{"formula": "Fe7Pt2Co5", "sg": "P4/mmm", "xc": "GGA-PBEsol", "crystal density [g/cm3]": 10.84, "mean nearest-neighbour (NN) spacing [angstrom]": 2.457, "length of lattice vector a [angstrom]": 2.736, "lattice constant c [angstrom]": 22.01, "mean distance d_avg of the 12 nearest atoms from the Co site [angstrom]": 2.532}